According to ωB97M-V//ωB97X-D3(BJ), the gas-phase dissociative ionization e⁻ + NbF5(thf) → NbF4(thf) + F⁺ + 2 e⁻ (thf: tetrahydrofuran) (remark: not checked against measurements) has a thermochemical threshold energy at 0 K of 22.80 eV. According to LC-ωPBE-D3(BJ)/SMD//B3LYP-D4, the aqueous cleavage of the Si-O bond of Si(OH)3-OAl(OH)3⁻ (a cluster model of a silicate of Al) by water (helped by H3PO4) (3 further explicit waters, etchant at 1 mol/L, associative path) (remark: this method missed its lab check; the change with temperature is unreliable; the metal has fewer neighbors than in many solids, so may react far more easily than its film; the metal may hold too few waters; forms with a further bridge, which can be much lower, were left out) has a log10 of the Eyring rate per bond in s⁻¹ (80 °C, 1 mol/L of etchant) of 2.1 and a log10 of the Eyring rate per bond in s⁻¹ (160 °C, 1 mol/L of etchant) of 2.2. According to HSE06 on r2SCAN geometries, a Zn atom (bonded to 4 O; 3.54 Å from the defect) at an O vacancy holding two H (charge 0; as two H on metals; the missing O was bonded to 2 Ga and 1 Zn; nearest metals Ga at 1.7 Å, Ga at 2.0 Å, Zn at 2.4 Å, Zn at 3.0 Å and Zn at 3.3 Å) in amorphous Ga-Zn-O with Ga:Zn = 1:1 (remark: such values missed their lab check; a learned potential made the glass) has a quadrupole coupling C_Q of ⁶⁷Zn of 25.6 MHz. At the rev-vdW-DF2 on r2SCAN+rVV10 geometries level, the reaction Zn-O + CH3OH → Zn-OCH3 + H-O of one molecule with one Zn-O bond in amorphous InGaZnO4 (at one 1.99 Å bond picked as typical, with the attacked Zn bonded to 5 O, and the leaving O to 3 Zn and 1 Ga at angles of 101°, 105° and 132° to the bond) (remark: the same calculation in r2SCAN+rVV10 missed its lab check on reaction energies; a learned potential made the glass; other bonds change too; the search is unsure in glasses with a metal) shows a reaction energy (from the free gas and the empty glass, negative if favourable) of 2.77 eV. According to DFT (PBEsol), TiSi2 (Cmcm) (C49 structure, axes a < c < b, in shear on (010) along [001], other stresses relaxed) (remark: the same calculation in r2SCAN missed its lab check) has an ideal shear strength (first peak of the true stress) of 16.8 GPa. According to binary-encounter-Bethe (BEB) theory on Hartree-Fock orbitals with an ωB97M-V threshold, gaseous iPrCp (name: isopropylcyclopentadienyl radical) (remark: not checked against measurements; its ionization threshold is unsure) has an electron-impact ionization rate coefficient (Maxwellian electrons, kT = 2 eV) of 7.1e-16 m³/s. At the DFT (r2SCAN) level, cleavage through a sheet of C on N sites in the (10-10) plane of TaN (P-6m2) (WC-type structure, 2.95 C per nm² or 1 per 4 primitive cells of the plane, neutral cell, cut between atomic planes 1.70 Å apart, with N outermost on one side and Ta on the other) (remark: r2SCAN probably overstates the clean faces' magnetism; the guest affects this cut only indirectly) shows a largest atomic magnetic moment (at a rigid opening of 1.4 Å) of 0.64 μB, a largest atomic magnetic moment (at a rigid opening of 2.2 Å) of 0.73 μB and a largest atomic magnetic moment (rigidly separated, far apart) of 0.24 μB. At the RPBE//r2SCAN+rVV10 level, the reaction O-Cu(dmap)* + H2O → O-Cu(OH)* + Hdmap (co-reactant's ligand exchange; following O-H* + Cu(dmap)2 → O-Cu(dmap)* + Hdmap; the grafted Cu is bonded to one O and one OH of the surface; dmap = 1-dimethylamino-2-propoxo) on α-cristobalite SiO₂(101) with 4.9 single Si-OH groups per nm² (1.63 nm² cell) (remark: not checked against measurements; the reference surface relaxed to a lower form) shows an adsorption energy before reaction (negative if bound) of -0.38 eV, a reaction energy (from the separated reactants to the separated products) of 0.58 eV, a reaction energy (from the separated reactants to the adsorbed products, before desorption) of 0.04 eV and a desorption energy of the gaseous product of 0.54 eV. According to r2SCAN+rVV10, 3-atom Re cluster on the Rh(111) surface (unreacted with the surface) (remark: this method missed its lab check; the slab's magnetism may be an artefact) has an energy of the heaped or upright form less the flat-lying form of 2.04 eV. At the ωB97M-V//ωB97X-D3(BJ) level, the gas-phase dissociation W(CO)5(SMe2)⁻ (in loosely held pieces) → W(CO)5⁻ + Me2S (remark: not checked against measurements) shows a dissociation energy at 0 K of 0.22 eV. At the r2SCAN on r2SCAN+rVV10 geometries level, one N2 molecule in amorphous HfAl₂O₅ network (at one cell's lowest site, centred 0.67 Å from the nearest atom of the undisturbed glass, closest contact N to Al 2.02 Å) (remark: not checked against measurements; a learned potential made the glass; bonds of the glass change; for the intact gas, which may also react with the glass) shows a solution energy (from the free gas, negative if bound) of 1.01 eV. According to r2SCAN+rVV10, the reaction Ga-O + H2 → Ga-H + H-O of one molecule with one Ga-O bond in amorphous Ga2O3 (at one 1.92 Å bond picked as typical, with the attacked Ga bonded to 5 O, and the leaving O to 3 Ga at angles of 113° and 115° to the bond) (remark: this method missed its lab check on reaction energies; a learned potential made the glass; other bonds change too; the search is unsure in glasses with a metal; reducing the cations instead may be far more favourable) has a free energy of reaction (each gas at 1 bar, 25 °C) of 1.54 eV, a free energy of reaction (each gas at 1 bar, 400 °C) of 2.02 eV and a free energy of reaction (each gas at 1 bar, 900 °C) of 2.66 eV. According to r2SCAN with HSE06 band edges, the point defect Nb_Zn in MgZn₃Se₄ (P4̄3m, #215) (an ordered alloy) (remark: less sure for a partly filled d or f shell; the host's gap may be too narrow) has a transition level above valence band (+2/+1) of 0.72 eV, a transition level below conduction band (+2/+1) of 1.92 eV, a transition level above valence band (+1/0) of 2.36 eV and a transition level below conduction band (+1/0) of 0.27 eV. According to DFT (r2SCAN), the point defect Ag_Nb in niobium disilicide (NbSi₂) (P6₂22, #180) (remark: not checked against measurements) has a solution energy (against bulk Ag and bulk Nb) of 4.10 eV. At the PW6B95-D3(BJ)//ωB97X-D3(BJ) level, the pre-reaction complex of the gas-phase protolysis Zr(OH)₂F₂ + H₂O → Zr(OH)₃F + HF (singlet) (remark: not checked against measurements) shows an enthalpy at 298 K relative to the separated reactants of -52.8 kJ/mol. At the ωB97M-V/SMD//B3LYP-D4 level, Si–Ge bond cleavage in Si(OH)₃-GeH₃ (a cluster model of SiGe) by NH₂O⁻ in aqueous solution (3 further explicit waters, etchant at 1 mol/L, associative path) (remark: this method missed its lab check) shows a Gibbs energy of the reactant complex relative to the separated reactants (25 °C) of -31.1 kJ/mol, a Gibbs energy of the first transition state relative to the separated reactants (Si-O forms, 25 °C) of 10.5 kJ/mol, a Gibbs energy of the first intermediate relative to the separated reactants (adduct, 25 °C) of -11.5 kJ/mol, a Gibbs energy of the second transition state relative to the separated reactants (Si-Ge breaks, 25 °C) of -6.6 kJ/mol, a Gibbs energy of the second intermediate relative to the separated reactants (with the bond broken and a new group on the center, 25 °C) of -48.3 kJ/mol and a Gibbs energy of the third transition state relative to the separated reactants (H transfer, 25 °C) of -30.6 kJ/mol.